Computed values

Al₂AgLiS₄ (space group No. 82) by hybrid DFT (HSE06) => calculated band gap 3.90 eV
MoHfSi (space group No. 189) by PET-OMAD-S (machine-learned potential) => shear modulus (Hill average) 91.42 GPa, Young's modulus (Hill average) 234.3 GPa, elastic constant C11 302.5 GPa, elastic constant C12 118.3 GPa, elastic constant C13 132.8 GPa, elastic constant C33 242.8 GPa
ScHf2Rh4Zn (space group R-3m), (10-10) surface, 5.2 Å film by HSE12s => work function 3.72 eV
cristobalite-type germania (space group No. 92), tellurium at the germanium position, 1 of 8 replaced by PBEsol+D3 => calculated widest gap near the Fermi level 2.854 eV, calculated gap between filled and empty levels 2.854 eV; vs measured: undoped GeO2 (amorphous): optical gap = 5.6 eV (absorption edge, fused glass)
Zn₄Cu₅Ag (space group No. 123), (101) surface plane, 11.4 Å thick layer by hybrid DFT (HSE06) => calculated band gap 0.00 eV
MoTa₃C₄ (space group No. 221) by MS-B86bl (remark: doubtful) => energy of mixing from TaC and MoC in the Fm-3m structure -5.345 meV/atom
CoRh₈ (space group No. 139) by DFT-PBEsol (remark: not the ground state) => lowest optical phonon at the zone centre (negative if imaginary) 142.7 cm⁻¹
MnBaP₂S₈ (space group No. 147) by SOGGA => largest spin moment on one atom 2.793 μB
InPtY₂ (space group No. 123), (110) surface plane, 12.5 Å thick layer by HISS => calculated band gap 0.00 eV
SnAg₂RaSe₄ (space group No. 23), (010) surface plane, 11.3 Å thick layer by DFT (r2SCAN) => surface energy 0.25 J/m2
ordered Hg₀.₆Zn₀.₄Te (space group No. 44), (100) surface plane, 8.9 Å thick layer by DFT-PBEsol => ionization energy 5.00 eV
AlIrSc₂ (space group No. 225) by vdW-DF => density of states within about 0.4 eV of the Fermi level 0.435 states/eV per atom
CoFe₂Rh₆Ti₃ (space group No. 12) by DFT-PBEsol => net magnetic moment 0.37 μB/atom
In₂PdZr (space group No. 63) by DFT (r2SCAN) => volume 20.3 Å³/atom
PtCo₄Mn₃ (space group No. 115), ruthenium at the cobalt position (site 2 of 3), 1 of 16 replaced by DFT-PBEsol (remark: doubtful) => lattice constant a 3.588 Å, lattice constant c 7.098 Å, mean distance from the doped site to its 12 nearest neighbours 2.513 Å, change in volume per atom 0.931 %
AgBSe₂, two-dimensional structure by HISS => calculated widest gap near the Fermi level 2.884 eV, calculated gap between filled and empty levels 2.884 eV